Computed values

gaseous Co(iPr-amd)2, from the crystal with space group C2/c, 2 formula units per primitive cell, an ordered model of a disordered crystal by rev-vdW-DF2 -> dipole moment 0.16 D, lowest harmonic wavenumber 17 cm-1, mean Co-N bond length 1.998 Å
bixbyite In2O3 [Ia-3], Sr on In's site, on the 8a site with 6 O neighbours at a mean 2.18 Å, in the growth that favours it most, with chemical potentials relative to the elements of -5.3 eV for Sr and -2.98 eV for In by r2SCAN with HSE06 band edges + a polaron self-interaction correction (remark: not checked against measurements) -> formation energy with Fermi level at valence band top (charge 0) 2.70 eV
phenol adsorbed on bare Ru(0001), coverage 0.99 per nm², intact by r2SCAN+rVV10 (remark: this method missed its lab check) -> adsorption energy (negative if bound) -2.92 eV
amorphous oxide with a metal composition of In:Ga:Zn = 2:1:2, O atom (bonded to 1 In, 1 Ga and 1 Zn; to 2 In, 1 Ga and 1 Zn without the defect; 2.99 Å from the defect) at an O vacancy (charge +2; the missing O was bonded to 2 Ga and 1 Zn; nearest metals Zn at 2.1 Å, Ga at 2.3 Å, Ga at 2.8 Å, Zn at 3.1 Å and In at 3.1 Å) by HSE06 on r2SCAN geometries (remark: such values missed their lab check; a learned potential made the glass) -> quadrupole coupling C_Q of ¹⁷O -3.77 MHz
gas-phase DEA reaction TeO$_{2}$F + e⁻ → TeOF + O⁻ by B2GP-PLYP-D3(BJ)//ωB97X-D3(BJ) (remark: not checked against measurements) -> thermochemical threshold energy at 0 K 1.01 eV
transition state of the gas-phase oxidative addition WCp2 + CH3OH → WH(CH3O)Cp2, singlet path by ωB97X-D3(BJ) -> magnitude of the imaginary frequency 1329 cm-1, total Hirshfeld charge on the first reactant's atoms 0.08 e
TiSi$_{2}$(111) surface reaction SiH$_{4}$* → SiH$_{3}$* + H* (C54 structure, Si-terminated slab, 8.8 at./nm² of preadsorbed Br), 1.36 nm² cell by optB88-vdW//rev-vdW-DF2 (remark: the same calculation in rev-vdW-DF2 missed its lab check on clean surfaces' barriers; the layer has a lower arrangement that the search missed; the barrier may be too high, as the path starts above the reactants' lowest state; the surface itself rearranges; counts from the reactant's rearranged layer; the top may be too high, as its layer is in a higher form than the reactant's; the search may have missed a lower arrangement of the layer; may include a further rebuilding of the surface; the layer is metastable; the clean surface's value is doubtful) -> energy of the transition state less that on the clean surface, both relative to the gas 1.46 eV
a-Si$_{3}$N$_{4}$ with an areal density of 4.3 per nm² for NH$_{2}$ and 4.3 per nm² for NH, (1-ethyl-1,4-cyclohexadiene)(ethylbenzene)ruthenium adsorbed on a full inhibitor layer of butanal (bound by butanal → C4H8O*; 0.9 per nm²), 1.16 nm² cell by transition-state theory on HSE06-D3(BJ)//r2SCAN+rVV10 (remark: not checked against measurements; one patch of a glass that a learned potential made; the slab has a lower form; with estimated vibrations) -> Arrhenius activation energy of molecular desorption (250 °C) 1.06 eV, log10 of the rate constant of molecular desorption in s⁻¹ (150 °C) 6.4, log10 of the rate constant of molecular desorption in s⁻¹ (250 °C) 8.9, log10 of the rate constant of molecular desorption in s⁻¹ (350 °C) 10.5
Al$_{3}$V [I4/mmm], (211) slab, outer planes as cut: Al/V/Al/Al at depths of 0.0/0.4/0.8/1.2 Å, axes: 3.8 × 3.8 × 8.3 Å by rev-vdW-DF2 (remark: not checked against measurements) -> surface energy (at mid-range chemical potentials) 2.20 J/m², surface energy (Al-poor limit) 2.16 J/m², surface energy (Al-rich limit) 2.24 J/m²
amorphous InGaZnO4 of low density (5.53 g/cm³), O atom (bonded to 1 In, 1 Ga and 2 Zn; 3.78 Å from the defect) at interstitial H (charge +1; as a hydroxyl; nearest metals Zn at 2.4 Å, Zn at 2.5 Å, Zn at 2.7 Å, In at 3.1 Å and Ga at 3.4 Å) by HSE06 on r2SCAN geometries (remark: such values missed their lab check; a learned potential made the glass; includes a lasting rearrangement of the glass; the sign means little, as η is near 1) -> quadrupole coupling C_Q of ¹⁷O -3.16 MHz
initially unpassivated copper (111) surface with hydrogen adsorbed to an areal density of 18.2 atoms/nm², 0.66 nm² cell by RPBE//r2SCAN+rVV10 (remark: r2SCAN+rVV10 missed its lab check on level shifts) -> work function 4.62 eV, change in work function from the unmodified surface -0.04 eV
the gas-phase ion-pair formation e⁻ + OSiMe3 → Si(O)Me2⁺ + CH3⁻ + e⁻, parent molecule: trimethylsiloxyl radical by r2SCAN-D4//ωB97X-D3(BJ) (remark: not checked against measurements) -> thermochemical threshold energy at 0 K 10.45 eV
the gas-phase ion-pair formation e⁻ + SnI4 → SnI3⁺ + I⁻ + e⁻ by CCSD(T)//ωB97X-D3(BJ) (remark: not checked against measurements) -> thermochemical threshold energy at 0 K 6.94 eV
SiGe (F-43m) with Al on 1.56% of the Ge sites (3.7×10²⁰ cm⁻³), ordered alloy, periodic array of neutral dopants, at the undoped r2SCAN lattice, no spin-orbit coupling by LAK on r2SCAN geometries (remark: the same calculation in HSE06 missed its lab check) -> calculated change in the band gap (undoped host with as many holes in jellium) 0.007 eV, optical effective mass (undoped host with as many holes in jellium) 0.314 m_e, unscreened plasma energy (undoped host with as many holes in jellium) 1.27 eV
W (110), bare, reaction MoCl5 → MoCl4* + Cl* at a full inhibitor layer of diethyl disulfide (bound by Et2S2 → 2 C2H5S*; 2.7 per nm²), less one molecule per cell,, 1.48 nm² cell, gas at 10 Pa by transition-state theory on optB88-vdW//r2SCAN+rVV10 (remark: not checked against measurements; from a constrained structure, not a true saddle; the inhibitors move aside, over an unknown barrier; with estimated vibrations) -> Arrhenius activation energy of the reaction from the adsorbed state (400 °C) 0.56 eV, log10 of the rate constant of the reaction from the adsorbed state in s⁻¹ (400 °C) 9.0, log10 of the reverse rate constant in s⁻¹ (400 °C) 12.3, log10 of the forward rate per site in s⁻¹, ignoring the reverse reaction (400 °C) 4.1
hexagonal SiC (4H, P6₃mc) with 1.3×10²¹ P atoms/cm³ occupying 2.78% of the Si positions, periodic array of neutral dopants, site beside 4 C (quasi-cubic), at the undoped r2SCAN lattice, site symmetry 3m, no spin-orbit coupling by HSE06 on r2SCAN geometries (remark: not checked against measurements; another form is close in energy, and other methods may prefer it) -> dopant scattering potential for electrons (rms matrix element times cell volume, between states 0.79 Å⁻¹ apart and 0.40 eV from the band edge) 24 eV Å³
3C-SiC [F-43m], Ni on Si's site, charge +2, no free-carrier scattering, 1e20 defects/cm³ by r2SCAN + T-matrix and Boltzmann transport (remark: this method missed its lab check on dopants that give free carriers; the defect's scattering is probably a little low; may not be converged in the phonon mesh) -> lattice thermal conductivity at 300 K (free paths limited by boundaries to 20 nm) 29.0 W/(m K), lattice thermal conductivity at 300 K (free paths limited by boundaries to 100 nm) 62.6 W/(m K), lattice thermal conductivity at 300 K (free paths limited by boundaries to 1000 nm) 113 W/(m K)
bare α-Al2O3(0001), Al atom (bonded to 3 Cl, and to 3 O of the surface) of intact adsorbed AlCl3, coverage 0.73 per nm² by HSE06 ΔSCF on r2SCAN+rVV10 geometries (remark: not checked against measurements) -> core-level Al 2p3/2 binding-energy shift (relative to Al bonded to 3 Cl in gaseous AlCl3) -2.01 eV
F-43m phase of InAs with Ge-for-As substitution at 6.25% of the As positions (doping level 1.1×10²¹ cm⁻³), periodic array of neutral dopants, at the undoped r2SCAN+rVV10 lattice, no spin-orbit coupling by DFT (r2SCAN) (remark: not checked against measurements) -> dopant scattering potential for holes (rms matrix element times cell volume, between states 0.73 Å⁻¹ apart and 0.26 eV from the band edge) 120 eV Å³
CH$_{3}$CHCH surface species on an WSi$_{2}$(112) slab (tetragonal, Si-terminated) by rev-vdW-DF2 -> net Bader charge on the adsorbate -0.67 e, work function change on adsorption (one adsorbate per 1.24 nm²) -0.38 eV, highest harmonic wavenumber of the adsorbate 3024 cm-1
clean Si(001)-(2×1) modelled with a four-dimer supercell, reaction PH3(g) → PH2* + H* (dissociative adsorption) at the two atoms of one dimer (bare Si and bare Si), 1.18 nm² cell by HSE06-D3(BJ)//r2SCAN+rVV10 (remark: r2SCAN+rVV10 missed its lab check on barriers) -> activation barrier (from the adsorbed state) 0.79 eV, transition-state energy (relative to the separated reactants) -0.63 eV, reverse barrier 1.80 eV
lone molybdenum atom on cobalt (0001) carrying 25% of a monolayer of carbon by RPBE (remark: not checked against measurements; the adatom is metastable, as it's lower once it enters or rearranges the surface; it may sink or react before it hops; a lower route may have been missed; the added element's arrangement is assumed) -> hopping diffusion barrier in the easiest direction 1.210 eV
Al$_{3}$Zr [I4/mmm], Ti at the Al position, the 4e Al site, D023 structure by DFT (r2SCAN) -> relaxation volume (200-site supercell) 3.0 Å³, distance from the defect atom to the nearest Al atom 2.82 Å, displacement of the Ti defect atom from the center of its site 0.19 Å, Bader charge of the Ti defect atom 0.73 e
α-quartz O$_{2}$Si, C in an interstitial position, charge -2, C1 symmetry, atom: the defect's C, with 1 O and 2 Si as neighbours by HSE06 at r2SCAN's lattice -> single-atom (Einstein) wavenumber (stiffest axis, with all other atoms held) 1018 cm-1
Co_Ru at the Σ5 (310)[001] STGB of CsCl-type RuAl, one solute atom per 0.84 nm² by RPBE (remark: not checked against measurements) -> segregation energy from a substitutional site in bulk RuAl (negative if bound) (most stable site) 0.14 eV
Mo(110) surface with a 1/2 ML (2×1) oxygen overlayer in threefold sites, C atom (in C4H10Al; bonded to 2 H, C and Al; one of 2 alike) of reacted AlEt3 (split into C4H10Al (on O) and C2H5 (on Mo)), coverage 0.89 per nm² by RPBE ΔSCF on r2SCAN+rVV10 geometries (remark: not checked against measurements; other products may be lower) -> core-level C 1s binding-energy shift (relative to C bonded to 2 H, C and Al in gaseous AlEt3, after adding the adsorbate-free surface's work function) -1.18 eV
O-site N dopant in amorphous InGaZnO (In/Ga/Zn = 2/3/1), at an O site originally bonded to Ga at 1.87 Å, Ga at 2.04 Å, In at 2.26 Å, In at 2.41 Å, Fermi level at the conduction band minimum, against ½N2 and ½O2 by DFT (r2SCAN) (remark: a learned potential made the glass; not checked against measurements, and a related check on crystals missed; a single hole may be bound too weakly; one site in one model; may include the glass's own relaxation) -> formation energy (charge 0) 4.74 eV
adsorbed CH$_{3}$CH$_{2}$CHC on the Al-terminated γ-TiAl(110) surface by rev-vdW-DF2 (remark: this method missed its lab check) -> formation energy (against CH4(g) and H2(g)) 3.09 eV
Au [Fm$\bar{3}$m], O in an interstitial position by RPBE + defect scattering theory -> residual resistivity in the dilute limit 6.45 μΩ cm per at.%
Ge(100)-(2×1) surface with every surface dimer terminated by one Cl per atom, etch step (*Ge)2GeCl2 + Cl2(g) → (*Ge)GeCl3 + *GeCl (Cl2 breaking the Ge-Ge back bond; once the site has reacted with 1 Cl2), 1.28 nm² cell by transition-state theory on HSE06-D3(BJ)//r2SCAN+rVV10 (remark: r2SCAN+rVV10 missed its lab check on barriers; a lower path may exist; includes the strain of a crowded layer) -> log10 of the rate of crossing the barrier in s⁻¹ (from the gas at 1 Torr, per free site, 25 °C) -4.3, log10 of the rate of crossing the barrier in s⁻¹ (from the gas at 1 Torr, per free site, 250 °C) -1.5, log10 of the rate of crossing the barrier in s⁻¹ (from the gas at 1 Torr, per free site, 600 °C) 0.2, log10 of the rate constant of crossing the barrier in s⁻¹ (from the adsorbed state, 25 °C) 1.8, log10 of the rate constant of crossing the barrier in s⁻¹ (from the adsorbed state, 250 °C) 5.9
the gas-phase dissociative electron attachment e⁻ + TeBr(NH2) → TeBr + NH2⁻ by r2SCAN-D4//ωB97X-D3(BJ) (remark: not checked against measurements) -> thermochemical threshold energy at 0 K 1.64 eV
AlN, W in an interstitial position, neutral, 1e20 defects/cm³, averaged over directions by HSE06 (partly with r2SCAN force constants) + T-matrix and Boltzmann transport (remark: the same calculation in r2SCAN missed its lab check; from a small supercell, whose images affect the defect strongly) -> lattice thermal conductivity at 300 K (with only the defect's force-constant change, as if it had no mass) 182 W/(m K)